Simulation summary

* InGa2AlSb4 (Cm): PBE ΔH_f -0.1 eV per atom
* TaW₅ (Cmmm): r2SCAN ΔH_f 0.0 eV per atom
* Co₈Ti₇Zr (I4/mmm): PBE ΔH_f -0.4 eV per atom
* TiHfSr₂O₆ (P4/mmm): r2SCAN ΔH_f -3.6 eV per atom
* SnCaNP (R3m): PET-OMAD-S (machine-learned potential) ΔH_f -0.4 eV per atom
* Ti4SSeTe6 (Pm): r2SCAN+rVV10 (remark: doubtful: it includes the strain energy of another functional's geometry) ΔH_f -0.9 eV per atom
* Cs₃BrI₂ (P4/mmm): LDA (remark: doubtful: it includes the strain energy of another functional's geometry) ΔH_f -1.9 eV per atom
* KYNb2O6 (P4/mmm): TPSS (remark: doubtful: it includes the strain energy of another functional's geometry) ΔH_f -2.7 eV per atom
* ReTe₂ (P6₃/mmc): revPBE (remark: doubtful: it includes the strain energy of another functional's geometry) ΔH_f 0.2 eV per atom
* BaAg2Se2 (P-3m1): PBE ΔH_f -0.9 eV per atom
* AgLiGeS₃ (P2₁): r2SCAN ΔH_f -0.7 eV per atom
* SiGe₉ (Imm2): r2SCAN ΔH_f 0.0 eV per atom
* Zn₂Hg₂SeTe₃ (Pm): PET-OMAD-S (machine-learned potential) ΔH_f -0.3 eV per atom
* SnMg₅O₆ (C2/m): PBE ΔH_f -2.3 eV per atom
* tetragonal scheelite NaO₄I: MS2 (remark: doubtful: it includes the strain energy of another functional's geometry) ΔH_f -0.5 eV per atom; vs measured: formation enthalpy -429.3 kJ/mol (298.15 K)
* NiAl₂ (P3̄m1): MACE-MPA-0 (machine-learned potential) ΔH_f -0.3 eV per atom